Simulation summary

According to r²SCAN+rVV10, Al<sub>2</sub>S<sub>2</sub>Se (No. 9) has a shear modulus of 26 GPa and an elastic modulus of 63 GPa.

At the DFT-HSE06 level, ordered CsSn<sub>0.25</sub>Ge<sub>0.25</sub>Si<sub>0.5</sub> (No. 15) shows a calculated E<sub>g</sub> of 1.4 eV.

At the r²SCAN+rVV10 level, the (001) surface of tetragonal BiOBr (P4/nmm) shows a surface energy of 0.2 J/m^2.

According to r²SCAN+U, Ba2MnO3 (C2/c) has a density of 5.86 g/cm^3 and a formation energy ΔE<sub>cp</sub> relative to the most competing phases of -20 meV atom⁻¹.